Hydridodimethylaluminium adsorbed on a full inhibitor layer of butanethiol (bound by BuSH → C4H9S* + ½ H2; 5.6 per nm²), less one molecule per cell, on pristine TiN(100) (cell footprint 1.78 nm²) was studied in r2SCAN+rVV10 (remark: the reference layer relaxed to a lower form), where its nearest-neighbor distance from the molecule's H to surface Ti equals 1.86 Å, its closest approach of the molecule's Al to any inhibitor S atom equals 2.31 Å, its vertical distance of the precursor's Al above the undisturbed layer's highest heavy atom equals -3.7 Å and its total Bader charge of the adsorbed molecule equals 0.13 e.